Computed values

With transition-state theory on optB88-vdW//r2SCAN+rVV10, we obtain for the reaction C4H9S* + H2O → BuSH + OH* at a full inhibitor layer of butanethiol (bound by BuSH → C4H9S* + ½ H2; 5.7 per nm²) on bare Ru(0001) slab (1.57 nm² cell, gas at 10 Pa) (remark: r2SCAN+rVV10 missed its lab check on layers' densities and losses; a higher saddle may lie on the way; the loss may only thin the layer) a log10 of the net rate per site in s⁻¹, ignoring competing reactions (150 °C) of -18.1, a log10 of the net rate per site in s⁻¹, ignoring competing reactions (250 °C) of -13.3, a log10 of the net rate per site in s⁻¹, ignoring competing reactions (350 °C) of -10.1 and a log10 of the net rate per site in s⁻¹, ignoring competing reactions (450 °C) of -7.7.

With transition-state theory on rev-vdW-DF2//r2SCAN+rVV10, we obtain for the reaction C4H7O2* + H* → C3H8 + CO2* at a full inhibitor layer of butanoic acid (bound by nPrCOOH + OH* → C4H7O2* + H2O; 3.4 per nm²) on amorphous SiO₂ surface bearing 4.1 OH groups per nm² (1.45 nm² cell) (remark: r2SCAN+rVV10 missed its lab check on layers' densities and losses; a higher saddle may lie on the way; one patch of a glass that a learned potential made; the loss may only thin the layer; the slab has a lower form; with estimated vibrations) a log10 of the net rate per site in s⁻¹, ignoring competing reactions (150 °C) of -27.2, a log10 of the net rate per site in s⁻¹, ignoring competing reactions (250 °C) of -19.4, a log10 of the net rate per site in s⁻¹, ignoring competing reactions (350 °C) of -14.1 and a log10 of the net rate per site in s⁻¹, ignoring competing reactions (450 °C) of -10.3.

Calculations on the reaction O-H* + MoCl5 → O-MoCl4* + HCl at a full inhibitor layer of ethanol (bound by EtOH + OH* → C2H5O* + H2O; 5.9 per nm²) on amorphous HfO₂ surface bearing 6.7 OH groups per nm² (1.19 nm² cell, gas at 10 Pa) with transition-state theory on r2SCAN+rVV10 (remark: not checked against measurements; from a constrained structure, not a true saddle; one patch of a glass that a learned potential made; with estimated vibrations) yield a log10 of the net rate per site in s⁻¹, ignoring competing reactions (250 °C) of -4.2, a log10 of the net rate per site in s⁻¹, ignoring competing reactions (400 °C) of -3.7 and a log10 of the net rate per site in s⁻¹, ignoring competing reactions (550 °C) of -3.4.

Calculations on the reaction Mo(CO)6 → Mo(CO)5* + CO* at a full inhibitor layer of butyltrihydroxysilane (bound by Si(nBu)(OH)3 → SiC4H11O3* + ½ H2; 5.4 per nm²) on bare W(110) slab (1.48 nm² cell, gas at 10 Pa) with transition-state theory on rev-vdW-DF2//r2SCAN+rVV10 (remark: not checked against measurements; a structure isn't fully relaxed; from a constrained structure, not a true saddle; the final products' energy is unknown; the inhibitors move aside, over an unknown barrier; with estimated vibrations) yield a log10 of the net rate per site in s⁻¹, ignoring competing reactions (150 °C) of -98.1, a log10 of the net rate per site in s⁻¹, ignoring competing reactions (250 °C) of -79.8 and a log10 of the net rate per site in s⁻¹, ignoring competing reactions (350 °C) of -67.4.

With transition-state theory on optB88-vdW//r2SCAN+rVV10, we obtain for the reaction [C4H9S]* + Ti(NMe2)4 → NMe2* + [C4H9S]Ti(NMe2)3 (Ti(NMe2)4 = tetrakis(dimethylamido)titanium) at a full inhibitor layer of butanethiol (bound by BuSH + OH* → C4H9S* + H2O; 2.7 per nm²), less one molecule per cell, on amorphous TiO₂ surface bearing 4.1 OH groups per nm² (1.46 nm² cell, gas at 10 Pa) (remark: not checked against measurements; no saddle was found; one patch of a glass that a learned potential made; the adsorbed product is only the whole precursor, with a bridging ligand; the products lie above the transition state; with estimated vibrations) a log10 of the net rate per site in s⁻¹, ignoring competing reactions (150 °C) of -2.2, a log10 of the net rate per site in s⁻¹, ignoring competing reactions (250 °C) of 1.4 and a log10 of the net rate per site in s⁻¹, ignoring competing reactions (350 °C) of 1.9.

Calculations on the reaction N-H* + Hf(MeCp)2Me(OMe) → N-Hf(MeCp)2Me* + MeOH (Hf(MeCp)2Me(OMe) = methoxo(methyl)bis(methylcyclopentadienyl)hafnium) on a-Si₃N₄ with an areal density of 4.3 per nm² for NH₂ and 4.3 per nm² for NH (1.16 nm² cell, gas at 10 Pa) with transition-state theory on r2SCAN+rVV10 (remark: this method missed its lab check on sticking probabilities; its edge-sharing tetrahedra may be unusually reactive; one patch of a glass that a learned potential made; the slab has a lower form) yield a log10 of the net rate per site in s⁻¹, ignoring competing reactions (150 °C) of -4.4, a log10 of the net rate per site in s⁻¹, ignoring competing reactions (250 °C) of -4.5, a log10 of the net rate per site in s⁻¹, ignoring competing reactions (350 °C) of -4.6 and a log10 of the net rate per site in s⁻¹, ignoring competing reactions (450 °C) of -4.6.

Calculations on the reaction MoCl5 → MoCl4* + Cl* at a full inhibitor layer of butanethiol (bound by BuSH → C4H9S* + ½ H2; 6.1 per nm²), less one molecule per cell, on bare Cu(111) slab (1.48 nm² cell, gas at 10 Pa) with transition-state theory on r2SCAN+rVV10 (remark: not checked against measurements; each molecule is taken to wait as the bound ion; from a constrained structure, not a true saddle; includes a rearrangement of the surface; the adsorbed precursor is ionized, so this holds only at about one per cell; the inhibitors move aside, over an unknown barrier; the product can fall back, so it assumes a further step that takes 1 s; the top may be a constrained point on the way into the layer; with estimated vibrations) yield a log10 of the net rate per site in s⁻¹, ignoring competing reactions (250 °C) of 2.7, a log10 of the net rate per site in s⁻¹, ignoring competing reactions (400 °C) of 1.3 and a log10 of the net rate per site in s⁻¹, ignoring competing reactions (550 °C) of -1.3.

With transition-state theory on rev-vdW-DF2//r2SCAN+rVV10, we obtain for the reaction [C6H6N]* + MoOCl4 → Cl* + [C6H6N]MoOCl3 at a full inhibitor layer of aniline (bound by aniline + OH* → C6H6N* + H2O; 4.5 per nm²) on amorphous Al₂O₃ surface bearing 7.2 OH groups per nm² (1.11 nm² cell, gas at 10 Pa) (remark: not checked against measurements; a higher saddle may lie on the way; from a constrained structure, not a true saddle; in the adsorbed product the ligand only bridges to the surface; one patch of a glass that a learned potential made; the adsorbed precursor is ionized, so this holds only at about one per cell; the constraint may raise the top; the slab has a lower form; with estimated vibrations) a log10 of the net rate per site in s⁻¹, ignoring competing reactions (250 °C) of -30.2, a log10 of the net rate per site in s⁻¹, ignoring competing reactions (400 °C) of -23.6 and a log10 of the net rate per site in s⁻¹, ignoring competing reactions (550 °C) of -19.4.

With transition-state theory on optB88-vdW//r2SCAN+rVV10, we obtain for the reaction Mo(PhEt)2 → Mo(PhEt)* + PhEt* (Mo(PhEt)2 = bis(ethylbenzene)molybdenum) at a full inhibitor layer of butanethiol (bound by BuSH → C4H9S* + ½ H2; 5.6 per nm²) on clean (100)-oriented TiN surface (1.78 nm² cell, gas at 10 Pa) (remark: not checked against measurements; a structure isn't fully relaxed; from a constrained structure, not a true saddle; its electronic state is in doubt; the final products' energy is unknown; the inhibitors move aside, over an unknown barrier; the reference layer relaxed to a lower form; with estimated vibrations) a log10 of the net rate per site in s⁻¹, ignoring competing reactions (150 °C) of -111.0, a log10 of the net rate per site in s⁻¹, ignoring competing reactions (250 °C) of -90.1 and a log10 of the net rate per site in s⁻¹, ignoring competing reactions (350 °C) of -75.9.

With transition-state theory on HSE06-D3(BJ)//r2SCAN+rVV10, we obtain for the reaction SiH2Cl2 → SiH2Cl* + Cl* on clean Si₀.₅Ge₀.₅(100)-p(2×2) with buckled dimers (1.22 nm² cell, gas at 10 Pa) (remark: r2SCAN+rVV10 missed its lab check on sticking probabilities; a by-product's leaving isn't counted; a lower path may exist; a lower, reacted state exists; one random arrangement of the alloy; the product can fall back, so it assumes a further step that takes 1 s) a log10 of the net rate per site in s⁻¹, ignoring competing reactions (150 °C) of 4.3, a log10 of the net rate per site in s⁻¹, ignoring competing reactions (250 °C) of 3.8, a log10 of the net rate per site in s⁻¹, ignoring competing reactions (350 °C) of 3.1 and a log10 of the net rate per site in s⁻¹, ignoring competing reactions (450 °C) of 1.5.

Calculations on the reaction [C5H7O2]* + Hf(NMe2)4 → NMe2* + [C5H7O2]Hf(NMe2)3* (Hf(NMe2)4 = tetrakis(dimethylamido)hafnium) at a full inhibitor layer of acetylacetone (enol) (bound by Hacac + OH* → C5H7O2* + H2O; 2.8 per nm²) on Co native oxide surface model: wurtzite CoO(0001), 5.7 OH/nm², all bridging (1.40 nm² cell, gas at 10 Pa) with transition-state theory on r2SCAN+rVV10 (remark: not checked against measurements; a higher saddle may lie on the way; a surface atom is drawn up, over an unknown barrier; an unconfirmed saddle; other bonds change too; with estimated vibrations) yield a log10 of the net rate per site in s⁻¹, ignoring competing reactions (150 °C) of -34.8, a log10 of the net rate per site in s⁻¹, ignoring competing reactions (250 °C) of -29.2 and a log10 of the net rate per site in s⁻¹, ignoring competing reactions (350 °C) of -25.4.

With transition-state theory on optB88-vdW//r2SCAN+rVV10, we obtain for the reaction O-H* + MoO2Cl2 → O-MoO2Cl* + HCl at a full inhibitor layer of acetic acid (bound by AcOH + OH* → C2H3O2* + H2O; 4.5 per nm²), less one molecule per cell, on hydroxylated m-ZrO₂(1̄11) surface (4.5 bridging OH/nm²) (1.33 nm² cell, gas at 10 Pa) (remark: not checked against measurements; with estimated vibrations) a log10 of the net rate per site in s⁻¹, ignoring competing reactions (250 °C) of 1.3, a log10 of the net rate per site in s⁻¹, ignoring competing reactions (400 °C) of 3.3 and a log10 of the net rate per site in s⁻¹, ignoring competing reactions (550 °C) of 2.7.